Calculations on a neutral vacancy on the P sublattice in HfNi4P2 (No. 136) (28-atom cell) with TM yield an electronic DOS in a window of about ±0.4 eV centered on the Fermi energy of 0.718 states/eV per atom.
With r²SCAN, we obtain for the (001) surface of TiIrGe (Pnma) (7.3 Å film) an average distance from each atom to its closest neighbor of 2.519 Å, a separation of the film's two opposite outermost atomic planes of 6.124 Å and a shortest nearest-neighbor distance of 2.396 Å.
With r²SCAN, we obtain for a (110) slab of TaNb2Mo3 (No. 38) (7.8 Å film) an electronic DOS in a window of about ±0.2 eV centered on the Fermi energy of 0.835 states/eV per atom.
With SCAN+rVV10, we obtain for a (010) slab of BaPdO3 (No. 12) (11.3 Å film) (remark: doubtful: it includes the strain energy of another functional's geometry) an E_surf of 0.94 J m⁻².
Calculations on RhCo3Al4 (No. 123) with LDA yield an electronic DOS in a window of about ±0.4 eV centered on the Fermi energy of 0.459 states/eV per atom.
With PBEsol, we obtain for neutral antisite Ag on the Al sublattice in AgAlSnTe4 (No. 82) (35-atom cell) an average outward movement of the atoms coordinating the defect site of 0.096 Å and a maximum host-atom displacement of 0.120 Å.
Calculations on a (001) slab of FePTe (No. 14) (11.0 Å film) with HISS yield a calculated band gap of 0.00 eV.
With r²SCAN, we obtain for HfZrPd2Ge2 (No. 31) a formation enthalpy of -0.91 eV per atom.
With HLE17, we obtain for a (110) slab of ScZrN2 (No. 123) (11.3 Å film) a work function φ of 2.95 eV.
Calculations on ScTlGeBr6 (No. 149) with PBEsol yield a Θ_D (elastic) of 121.4 K.
Calculations on Pb3O4 (No. 55) with HISS yield a calculated largest spacing between adjacent energy levels near the Fermi level of 2.259 eV and a calculated E_LUMO − E_HOMO of 2.259 eV. Experiment gives Pb3O4 (red lead, P42/mbc) a band gap of 2.25 eV.
With MS-B86bl, we obtain for Hg substituting for Cu (4-fold site) in Cu3InO6 (No. 12) (1 in 9) an electronic DOS in a window of about ±0.4 eV centered on the Fermi energy of 0.252 states/eV per atom, a spin polarization near E_F of -30.90 %, a M_tot per cell of 10.87 Bohr magnetons and a maximum atom-resolved spin moment of 0.885 Bohr magnetons.
Calculations on SrCa3Zn2 (P4mm) with r²SCAN yield a length of lattice vector a of 3.748 Å and a c-axis length of 13.59 Å.
Calculations on Pd25Ge9 (P-3) with MGGAC yield an electronic DOS in a window of about ±0.4 eV centered on the Fermi energy of 0.411 states/eV per atom.
With r²SCAN, we obtain for Ta5Mo (No. 123) a length of lattice vector a of 3.263 Å, a c-axis length of 9.905 Å, a density ρ of 15.76 g cm⁻³, an average distance from each atom to its closest neighbor of 2.814 Å and a shortest nearest-neighbor distance of 2.787 Å.
Calculations on PtAgCu2 (No. 139) with PBEsol yield an elastic tensor component C13 of 171.4 GPa, an elastic tensor component C33 of 190.5 GPa, an elastic tensor component C44 of 103.3 GPa, an isotropic Poisson ratio (VRH) of 0.364, a longitudinal sound velocity v_l (polycrystalline) of 4.386 km s⁻¹ and a transverse sound velocity v_t of the polycrystalline aggregate of 2.025 km s⁻¹.